DFT results

compound  space group  system  functional  remark  result  expt.
Ta₅W₂  C2/m  -  DFT (PBEsol)  -  bulk modulus 233 GPa  -
Hg₃Zn₅S₆Se₂  P3m1  -0.8% (0001) biaxial strain  MACE-MPA-0 (machine-learned potential)  -  energy relative to the unstrained cell 0.864 meV/atom; mean in-plane stress, positive in tension -0.747 GPa  -
Ge₃S₄Te₂  C2/m  -  rVV10  -  computed band gap 0.00 eV  -
Fe₅CoAl₂  Pbam  -  r2SCAN meta-GGA  -  reflectance at 589 nm 58.22 %; refractive index at 589 nm 2.726; extinction coefficient at 589 nm 3.495; refractive index at 193 nm 1.636; extinction coefficient at 193 nm 1.876  -
SnGeSeTe  Pm  +3% biaxial strain in the (001) plane  DFT-LDA  -  energy relative to the unstrained cell 10.51 meV/atom; mean in-plane stress, positive in tension 2.027 GPa  -
Ag₄In₄Se₅S₃  P1  -2% (001) biaxial strain  DFT (PBEsol)  -  volume 25.5 Å³ per atom  -
CaIrAu  Imma  -  PET-OMat-S (machine-learned potential)  without LO-TO splitting  top optical phonon 205 cm⁻¹  -
NbPt₂S₄Te₂  C2/m  -  DFT-LDA  -  density of states within about 0.2 eV of the Fermi level 0.588 states/eV per atom  -
Ti₆MnCo  I4/mmm  P = 3 GPa  DFT (PBEsol)  -  density of states within about 0.2 eV of the Fermi level 1.149 states/eV per atom  -
Au₄Ag₂Bi₃  C2/m  constrained to the Au₄Ag₂In₃ lattice  DFT (PBEsol)  -  mean distance to the nearest neighbour 2.767 Å; mean distance from the Bi site to its first shell of neighbours 2.985 Å  -
Zr₂CoNiSi₂  C2/m  -  DFT (PBEsol)  -  density of states within about 0.2 eV of the Fermi level 0.568 states/eV per atom  -
MoRh₈  I4/mmm  under biaxial strain of -3% in the (001) plane, other dimensions fixed  PBEsol+DMFT  -  largest lasting moment of a d shell in the paramagnet 0.091 μB; largest instantaneous moment of a d shell 1.764 μB; mass enhancement of the quasiparticles 1.177  -
matlockite-type BaFCl  P4/nmm  -  DFT (PBEsol)  -  density 4.664 g/cm³; mean distance to the nearest neighbour 2.815 Å; lattice constant a 4.358 Å; lattice constant c 7.189 Å; mean distance from the Cl site to its 9 nearest neighbours 3.285 Å  density 4.51 g/cm³ (tetragonal, 291 K), a = 4.39, c = 7.23 Å (E0_1 type)
h-ZrRuP  P-62m  -  PET-OMat-S (machine-learned potential)  -  energy of formation -1.12 eV per atom  -
Sc₈C₂N₂Se₃S  C2/m  -  BEEF-vdW  -  energy of formation -1.49 eV per atom  -
RuPtAl₂  Pmmm  P4/mmm ordered phase, 33% dissimilar pairs  mBEEF  doubtful: it includes the strain energy of another functional's geometry  energy relative to the P4/mmm order with 67% unlike pairs 38.09 meV/atom  -